DFT results

A nanosheet of CuTe2Cl (under an in-plane biaxial strain of +1.2%) was studied in DFT (PBEsol), where its IP equals 5.1 eV. Within HSE06@PBE, a sheet of InTe is found to have an IP of 5.8 eV. A sheet of P was studied in vdW-DF-C09, where its IP equals 5.0 eV. Within HSE06+D3(BJ), a nanosheet of Sb2Te3 is found to have an IP of 5.2 eV. A nanosheet of SnPtS4 was studied in PW91, where its IP equals 6.2 eV. A nanosheet of VCrCl6 (-0.5% in-plane uniaxial strain perpendicular to the shortest lattice vector) was studied in DFT (PBE), where its IP equals 6.0 eV. A sheet of TiSe2 (on the lattice of SnSe2) was studied in DFT (r2SCAN), where its IP equals 6.1 eV. Within DFT (PBE), a nanosheet of VS2 (under an in-plane biaxial strain of +2%) is found to have an IP of 6.0 eV. A nanosheet of CdI2 was studied in HSE06@PBE, where its IP equals 7.0 eV. A nanosheet of Ti2MoS4Se2 was studied in DFT (PBEsol) (remark: doubtful), where its IP equals 6.1 eV. Within LAK, a nanosheet of GeSSe (in the SnSSe lattice) is found to have an IP of 6.6 eV. A nanosheet of SnAsSe3 (+4.8% in-plane uniaxial strain perpendicular to the shortest lattice vector) was studied in DFT (PBE), where its IP equals 5.2 eV. Within PBE+SOC, a nanosheet of MoSe2 (in the MoS2 lattice) is found to have an IP of 5.0 eV. Within DFT (PBE), a sheet of BaPbSn2F8 is found to have an IP of 6.0 eV. Within WC, a nanosheet of MoS2 (under an in-plane biaxial strain of +1.2%) is found to have an IP of 5.9 eV. Within DFT (LDA), a sheet of SnGeS4 (on the lattice of SnGeSe4) is found to have an IP of 7.2 eV. A sheet of W2Mo2S7Se (+1% biaxial strain in its plane) was studied in hybrid DFT (HSE06) (remark: doubtful), where its IP equals 6.0 eV. Within DFT (PBEsol), a nanosheet of InS is found to have an IP of 6.6 eV. A nanosheet of MoSeTe (under an in-plane biaxial strain of -2.4%) was studied in HSE06@PBE (remark: doubtful), where its IP equals 5.6 eV. A nanosheet of GeSe was studied in WC (remark: doubtful), where its IP equals 6.1 eV. Within revPBE, a nanosheet of InGaSe2 (remark: doubtful) is found to have an IP of 5.6 eV. Within DFT (r2SCAN), a nanosheet of WMoSTe3 (remark: doubtful) is found to have an IP of 4.8 eV. A nanosheet of CdO was studied in SCAN, where its IP equals 4.7 eV. Within WC, a nanosheet of Sn2SSe3 (remark: doubtful) is found to have an IP of 6.1 eV. Within DFT (PBE), a nanosheet of HfZrSe4 is found to have an IP of 5.6 eV. Within DFT (PBEsol), a sheet of WMoSe2Te2 (remark: doubtful) is found to have an IP of 4.6 eV. A nanosheet of Bi2Te2Se (under an in-plane biaxial strain of -0.8%) was studied in SCAN (remark: doubtful: the k-points may have missed a band edge, or a crossing of bands), where its IP equals 5.4 eV. Within DFT (LDA), a sheet of Sb2Ge3O9 (+1% uniaxial strain in its plane, at right angles to a shortest lattice vector) is found to have an IP of 6.6 eV. Within PBE+D3(BJ), a nanosheet of Ga2SeS (under an in-plane biaxial strain of +1.5%) (remark: doubtful) is found to have an IP of 5.8 eV. A nanosheet of Ga2TeSe was studied in DFT (PBEsol) (remark: doubtful), where its IP equals 5.1 eV. Within DFT (LDA), a sheet of Bi2Sb2Se3Te3 (remark: doubtful) is found to have an IP of 5.8 eV. A nanosheet of TiSSe (in the SnSSe lattice) was studied in DFT (r2SCAN) (remark: doubtful), where its IP equals 6.1 eV.